Simulation summary

## Mg2Ru2Sn (P4/mbm), (100) surface, 9.9 Å film
HSE results
vacuum work function: 3.8 eV

## tetragonal Sc2Sb (101) (P4/nmm), 14.7-Å-thick slab
DFT-LDA results
vacuum work function: 2.9 eV

## TiWMoAl (F-43m), (110) surface, 8.8 Å film
r²SCAN results
vacuum work function: 4.6 eV

## TiCo2Al, (100) film, about 9 Å thick (on the ordered crystal's own axes), with Ga for the outermost Al
MS0 results
remark: doubtful: the cells may be in different spin or electronic states, so their differences needn't come from the stated change
vacuum work function: 3.9 eV

## cubic CuInSn (110) (F-43m), 8.9-Å-thick slab
HSE results
remark: doubtful
vacuum work function: 4.3 eV

## trigonal HfZrAsP (11-20) (P-3m1), 7.4-Å-thick slab
rev-vdW-DF2 results
vacuum work function: 4.3 eV

## Heusler ScNi2Ga (110), 6.3-Å-thick slab
r2SCAN+rVV10 results
vacuum work function: 4.1 eV

## hexagonal Ti6PtGe2 (10-10) (P-62m), 6.2-Å-thick slab
HSE results
vacuum work function: 4.2 eV

## tetragonal SnGe4C (100) (I-4m2), H-terminated 7.6 Å slab
rMS-RPBEl results
vacuum work function: 3.9 eV

## tetragonal NbPt2 (110) (I4/mmm), 7.2-Å-thick slab
r2SCAN+rVV10+SOC results
vacuum work function: 4.9 eV

## orthorhombic Sr2Pd (001) (Pnma), 14.5-Å-thick slab
DFT-LDA results
vacuum work function: 1.3 eV

## hexagonal Nb4B2SnS (11-20) (P-6m2), 4.9-Å-thick slab
r²SCAN results
vacuum work function: 4.1 eV

## MnFeAl (P4/nmm), (100) surface, 4.2 Å film
r²SCAN results
vacuum work function: 3.8 eV

## tetragonal TaCo4Al5 (110) (P4/mmm), 6.0-Å-thick slab
HSE results
vacuum work function: 4.6 eV

## orthorhombic ZrSi2 (zirconium disilicide) (Cmcm), (100) slab, 9.2-Å-thick slab
HSE results
vacuum work function: 4.5 eV
experiment: ZrSi2 (Cmcm): work function 3.95 eV

## CaVO3, (100) slab, about 8 Å thick, with sulfur in place of the outermost oxygen
GGA-PBEsol results
vacuum work function: 4.8 eV

## HfZrMoIr (F-43m), (110) surface, 6.9 Å film
r²SCAN results
vacuum work function: 4.4 eV

## orthorhombic HfCrP (001) (Pnma), 3.7-Å-thick slab
vdW-DF-cx results
vacuum work function: 3.7 eV

## hexagonal BaCrS3 (10-10) (P63/mmc), 5.7-Å-thick slab
PBEsol+SOC results
vacuum work function: 4.0 eV

## orthorhombic FeCo4Pt5 (110) (Pmmm), 4.3-Å-thick slab
GGA-PBEsol results
vacuum work function: 5.4 eV

## L10 FeNi (P4/mmm), (110) surface, 5.2 Å film
r²SCAN results
vacuum work function: 4.7 eV

## Au5Ag, (10-10) film, about 9 Å thick ({11-20} on the underlying hexagonal axes), with Cu for the outermost Au
GGA-PBEsol results
vacuum work function: 4.6 eV

## MgScIr2Ga2, (11-20) slab, about 9 Å thick, with germanium in place of the outermost gallium
r²SCAN results
remark: doubtful
vacuum work function: 4.4 eV

## La6In2N, (111) slab, ≈12-Å-thick layer with the outermost In substituted by Fe, indices in the ordered crystal's lattice basis
r²SCAN results
vacuum work function: 3.2 eV

## TaNb2W8 (C2/m), (001) surface, 6.9 Å film
r²SCAN results
vacuum work function: 3.8 eV

## tetragonal Ni2AgAl3 (110) (P4/mmm), 10.2-Å-thick slab
r2SCAN+rVV10 results
vacuum work function: 4.8 eV

## SrCaRhGa, (11-20) slab, ≈11-Å-thick layer with the outermost Ga substituted by In, indices in the ordered crystal's lattice basis
BEEF-vdW results
vacuum work function: 3.4 eV

## tetragonal CaPdAgSi2 (100) (I-4m2), 10.5-Å-thick slab
DFT-LDA results
vacuum work function: 4.3 eV

## cubic Sc2Ir6B (111) (Fm-3m), 13.8-Å-thick slab
HSE results
vacuum work function: 5.2 eV

## tetragonal LaTi2Rh2 (100) (I4/mmm), 8.5-Å-thick slab
HSE results
vacuum work function: 3.4 eV

## orthorhombic WSnS4 (Pmmn), two-dimensional crystal, 3-layer stack
rVV10 results
vacuum work function: 6.1 eV

## TaWMo2, (010) film, about 9 Å thick (on the ordered crystal's own axes), with Nb for the outermost Mo
DFT-LDA results
vacuum work function: 4.9 eV